Computed values

- otherwise H-passivated Si(001)-2×1 surface, reaction Ge2H6(g) → GeH3* + GeH3* (dissociative adsorption; GeH3 goes to the Si atom and GeH3 to the Ge atom) at the two atoms of one dimer (bare Si and bare Ge), 2.36 nm² slab cell: transition-state theory on rev-vdW-DF2//r2SCAN+rVV10 (remark: r2SCAN+rVV10 missed its lab check on barriers; a lower path may exist) log10 of the rate in s⁻¹ per unoccupied site for gas-phase reactant at 1 Torr crossing the barrier at 400 °C 0.1, log10 of the rate in s⁻¹ per unoccupied site for gas-phase reactant at 1 Torr crossing the barrier at 600 °C 0.5, log10 of the rate in s⁻¹ per unoccupied site for gas-phase reactant at 1 Torr crossing the barrier at 800 °C 0.9, log10 of the rate in s⁻¹ per unoccupied site for gas-phase reactant at 1 Torr crossing the barrier at 1000 °C 1.1, log10 of the rate constant in s⁻¹ from the adsorbed state at 400 °C 7.8, log10 of the rate constant in s⁻¹ from the adsorbed state at 600 °C 8.9
- Si(111), with one H on each top Si atom, etch step (*Si)GeH2Cl + HCl(g) → *SiH + GeH2Cl2(g) (HCl breaking the last Ge-Si back bond), 1.15 nm² cell: transition-state theory on rev-vdW-DF2//r2SCAN+rVV10 (remark: r2SCAN+rVV10 missed its lab check on barriers) log10 of the forward rate per vacant site (s⁻¹) from the gas at a reactant partial pressure of 1 Torr and 25 °C -22.3, log10 of the forward rate per vacant site (s⁻¹) from the gas at a reactant partial pressure of 1 Torr and 250 °C -11.6, log10 of the forward rate per vacant site (s⁻¹) from the gas at a reactant partial pressure of 1 Torr and 600 °C -5.8, log10 of the rate constant in s⁻¹ for reaction from the adsorbed state at 25 °C -16.9, log10 of the rate constant in s⁻¹ for reaction from the adsorbed state at 250 °C -4.6, log10 of the rate constant in s⁻¹ for reaction from the adsorbed state at 600 °C 1.9
- non-crystalline SiO₂ with 4.1 F atoms per square nanometre, ligand transfer F* + Hhfac → hfac* + HF, which hands hfac to a top Si atom (originally bonded to 3 O and 1 F), lateral cell area of 1.45 nm²: transition-state theory on ωB97M-V//r2SCAN+rVV10 (remark: r2SCAN+rVV10 missed its lab check on barriers; a lower path may exist; one patch of a glass that a learned potential made) base-10 logarithm of the forward rate per unoccupied site in s⁻¹, from the gas at 1 Torr, 150 °C -12.3, base-10 logarithm of the forward rate per unoccupied site in s⁻¹, from the gas at 1 Torr, 250 °C -10.1, base-10 logarithm of the forward rate per unoccupied site in s⁻¹, from the gas at 1 Torr, 350 °C -8.6, log10 of the rate constant (s⁻¹) from the adsorbed state at 150 °C -6.8, log10 of the rate constant (s⁻¹) from the adsorbed state at 250 °C -3.3, log10 of the rate constant (s⁻¹) from the adsorbed state at 350 °C -0.8
- Cl-covered Ge(110), reaction SiH2Cl2(g) + Cl* → H* + SiHCl3(g) (exchange with a surface group; the two bonds swap partners) at a surface Ge atom, 1.36 nm² cell: transition-state theory on ωB97M-V//r2SCAN+rVV10 with a CCSD(T) cluster correction (remark: not checked against measurements; includes the strain of a crowded layer) log10 of the rate in s⁻¹ per unoccupied site for gas-phase reactant at 1 Torr crossing the barrier at 300 °C -16.7, log10 of the rate in s⁻¹ per unoccupied site for gas-phase reactant at 1 Torr crossing the barrier at 400 °C -14.1, log10 of the rate in s⁻¹ per unoccupied site for gas-phase reactant at 1 Torr crossing the barrier at 500 °C -12.1, log10 of the rate constant in s⁻¹ from the adsorbed state at 300 °C -8.8, log10 of the rate constant in s⁻¹ from the adsorbed state at 400 °C -5.9, log10 of the rate constant in s⁻¹ from the adsorbed state at 500 °C -3.7
- β-Si₃N₄(0001) bearing 6.0 NH₂ groups and 6.0 NH groups per nm², reaction N-H* + Si(nPr)Cl3 → N-Si(nPr)Cl2* + HCl (first ligand exchange), 1.50 nm² slab cell: transition-state theory on ωB97M-V//r2SCAN+rVV10 with a CCSD(T) cluster correction (remark: r2SCAN+rVV10 missed its lab check on barriers) log10 of the rate in s⁻¹ per unoccupied site for gas-phase reactant at 1 Torr crossing the barrier at 100 °C -1.9, log10 of the rate in s⁻¹ per unoccupied site for gas-phase reactant at 1 Torr crossing the barrier at 200 °C -1.7, log10 of the rate in s⁻¹ per unoccupied site for gas-phase reactant at 1 Torr crossing the barrier at 300 °C -1.6, log10 of the rate in s⁻¹ per unoccupied site for gas-phase reactant at 1 Torr crossing the barrier at 400 °C -1.4, log10 of the rate constant in s⁻¹ from the adsorbed state at 100 °C 4.1, log10 of the rate constant in s⁻¹ from the adsorbed state at 200 °C 5.8
- otherwise clean GaN(10-10), reaction Al(CH3)3(g) + NH2* → NH(Al(CH3)2)* + CH4(g) (exchange with a surface group; the two bonds swap partners) at a surface Ga atom, a neighbouring N bears H, 1.32 nm² cell: transition-state theory on rev-vdW-DF2//r2SCAN+rVV10 (remark: not checked against measurements) log10 of the rate in s⁻¹ per unoccupied site for gas-phase reactant at 1 Torr crossing the barrier at 700 °C 1.4, log10 of the rate in s⁻¹ per unoccupied site for gas-phase reactant at 1 Torr crossing the barrier at 900 °C 1.2, log10 of the rate in s⁻¹ per unoccupied site for gas-phase reactant at 1 Torr crossing the barrier at 1100 °C 1.0, log10 of the rate constant in s⁻¹ from the adsorbed state at 700 °C 5.7, log10 of the rate constant in s⁻¹ from the adsorbed state at 900 °C 7.2, log10 of the rate constant in s⁻¹ from the adsorbed state at 1100 °C 8.2
- SnF₄(001) slab, ligand transfer F* + SiHCl(CH3)2 → Cl* + SiHF(CH3)2, which hands Cl to a top Sn atom (originally bonded to 6 F), lateral cell area of 1.65 nm²: transition-state theory on RPBE//r2SCAN+rVV10 (remark: r2SCAN+rVV10 missed its lab check on barriers; a higher saddle may lie on the way) base-10 logarithm of the forward rate per unoccupied site in s⁻¹, from the gas at 1 Torr, 150 °C -12.2, base-10 logarithm of the forward rate per unoccupied site in s⁻¹, from the gas at 1 Torr, 250 °C -9.9, base-10 logarithm of the forward rate per unoccupied site in s⁻¹, from the gas at 1 Torr, 350 °C -8.3
- otherwise H-covered Si(001)-2×1, with one C atom just under the site, reaction Ge2H6(g) → GeH3* + GeH3* (dissociative adsorption) at the two atoms of one dimer (bare Si and bare Si), 2.36 nm² cell: transition-state theory on rev-vdW-DF2//r2SCAN+rVV10 (remark: r2SCAN+rVV10 missed its lab check on barriers; a lower path may exist) log10 of the rate in s⁻¹ per unoccupied site for gas-phase reactant at 1 Torr crossing the barrier at 400 °C -1.5, log10 of the rate in s⁻¹ per unoccupied site for gas-phase reactant at 1 Torr crossing the barrier at 600 °C -0.8, log10 of the rate in s⁻¹ per unoccupied site for gas-phase reactant at 1 Torr crossing the barrier at 800 °C -0.3, log10 of the rate in s⁻¹ per unoccupied site for gas-phase reactant at 1 Torr crossing the barrier at 1000 °C 0.0, log10 of the rate constant in s⁻¹ from the adsorbed state at 400 °C 5.8, log10 of the rate constant in s⁻¹ from the adsorbed state at 600 °C 7.2